{"compound": "P-6m2 WN(0001) on R-3m LiCoO2(0001)", "method": "r2SCAN+rVV10", "remark": "this method failed a lab check: work of separation", "work per unit area to separate the interface into two free surfaces [J m-2]": 1.78}
{"compound": "R-3c IrF3(11-20) on P42/mnm TiO2(100)", "method": "r2SCAN+rVV10", "work per unit area to separate the interface into two free surfaces [J m-2]": 2.66, "shortest interfacial contact distance [Å]": 1.98, "interfacial dipole energy [eV]": 1.03}
{"compound": "cubic NbC (100) covered by A15 Nb3Au (100)", "method": "r2SCAN+rVV10", "work per unit area to separate the interface into two free surfaces [J m-2]": 2.92, "shortest interfacial contact distance [Å]": 2.09, "contact potential difference Φ(Nb3Au) − Φ(NbC) [eV]": 0.04}
{"compound": "α-Ti3AlC2 (0001) covered by cubic NiMnSb (111)", "method": "r2SCAN+rVV10", "work per unit area to separate the interface into two free surfaces [J m-2]": 3.42, "shortest interfacial contact distance [Å]": 2.50, "contact potential difference Φ(NiMnSb) − Φ(Ti3AlC2) [eV]": -0.28}